Calculated properties

HSE06 run on tetragonal Au1 Sb2 U1 [P4/nmm] (remark: not the ground state) finished: ΔH_f = -0.67 eV atom⁻¹
r2SCAN+D3(BJ) run on Ga6P2AsSb3 [P3m1] finished: ΔH_f = -0.27 eV atom⁻¹
OFR2 run on InAlAsSb [P4/mmm] finished: ΔH_f = -0.04 eV atom⁻¹
HSE06 run on rhombohedral Ge1 S8 Sc4 Sn1 [R3m] finished: ΔH_f = -1.51 eV atom⁻¹
PBEsol run on BaNiO3 [Pm-3m] finished: ΔH_f = -1.53 eV atom⁻¹
PBEsol run on trigonal Nb1 Se2 Te4 W2 [P3m1] (remark: doubtful: it includes the strain energy of another functional's geometry) finished: ΔH_f = -0.26 eV atom⁻¹
PBEsol run on MgZrPd2 [P63/mmc] finished: ΔH_f = -0.65 eV atom⁻¹
HSE06+D3(BJ) run on tetragonal Cu2 Te1 [P4/nmm] finished: ΔH_f = -0.11 eV atom⁻¹ [measured: Cu2 Te1 (phase not stated): formation enthalpy -41.8 kJ/mol, or -0.144 eV/atom (298.15 K)]
WC run on S1 Se1 Sn2, sheet (remark: doubtful: it includes the strain energy of another functional's geometry) finished: ΔH_f = -0.38 eV atom⁻¹
PBEsol run on orthorhombic Ca5 Hg5 Li1 Sn1 [Imm2] finished: ΔH_f = -0.59 eV atom⁻¹
LDA run on tetragonal Au1 Pt3 Sn4 Sr2 [P-4m2] (remark: doubtful: it includes the strain energy of another functional's geometry) finished: ΔH_f = -0.72 eV atom⁻¹
HSE06 run on tetragonal Ge1 La1 Ru2 Si1 [I4mm] (remark: doubtful: it includes the strain energy of another functional's geometry) finished: ΔH_f = -0.95 eV atom⁻¹
r2SCAN run on tetragonal As4 La5 Sb1 [I4/mmm] finished: ΔH_f = -1.77 eV atom⁻¹
LDA run on rhombohedral Hf3 Se1 Te2 [R32] finished: ΔH_f = -0.93 eV atom⁻¹
WC run on trigonal Ag3 Au3 Co1 In5 [P3m1] (remark: doubtful: it includes the strain energy of another functional's geometry) finished: ΔH_f = 0.11 eV atom⁻¹
optB88-vdW run on cubic BiO2 finished: ΔH_f = -1.07 eV atom⁻¹
r2SCAN run on orthorhombic Ag2 Ga1 Sb1 Te4 [Aem2] finished: ΔH_f = -0.11 eV atom⁻¹
TM run on monoclinic Hf5 N4 Sc1 [C2/m] (remark: doubtful: it includes the strain energy of another functional's geometry) finished: ΔH_f = -1.55 eV atom⁻¹
HSE06 run on orthorhombic N1 Ni2 [Pbcn] finished: ΔH_f = 0.34 eV atom⁻¹
PBEsol run on tetragonal Br5 Cl1 Cr1 Cs2 [I4mm] finished: ΔH_f = -1.35 eV atom⁻¹
r2SCAN run on monoclinic Co1 Se8 V4 [C2/m] finished: ΔH_f = -0.83 eV atom⁻¹
WC run on monoclinic Cd1 Li2 O4 Pb1 [P2/m] finished: ΔH_f = -1.49 eV atom⁻¹
PBEsol run on Lu2Mo2C3 [C2/m] finished: ΔH_f = -0.42 eV atom⁻¹
r2SCAN run on tetragonal In1 Mn7 N2 [P4/mmm] (remark: doubtful: it includes the strain energy of another functional's geometry) finished: ΔH_f = -0.06 eV atom⁻¹
HSE06 run on tetragonal Ca2 Co2 O5 [P4/mmm] (remark: not the ground state; doubtful) finished: ΔH_f = -1.89 eV atom⁻¹
BEEF-vdW run on TaRuCoAl [Pmmm] (remark: doubtful: it includes the strain energy of another functional's geometry) finished: ΔH_f = -0.45 eV atom⁻¹
SOGGA run on tetragonal C2 Co4 Rh1 Ru1 Sc2 [I4/mmm] (remark: doubtful: it includes the strain energy of another functional's geometry) finished: ΔH_f = -0.34 eV atom⁻¹
SevenNet-0 (machine-learned potential) run on orthorhombic Mg1 Se1 Te2 Zn2 [Immm] finished: ΔH_f = -0.49 eV atom⁻¹
HSE06 run on tetragonal Pd1 Pt1 Si2 [P4mm] finished: ΔH_f = -0.67 eV atom⁻¹
r2SCAN run on HfSn3S7Se [R3m] finished: ΔH_f = -0.77 eV atom⁻¹
SevenNet-0 (machine-learned potential) run on PbHgTe2 [C2/m] finished: ΔH_f = -0.24 eV atom⁻¹
PET-MAD-S 1.6 (machine-learned potential) run on La5ScSb6 [C2/m] finished: ΔH_f = -1.41 eV atom⁻¹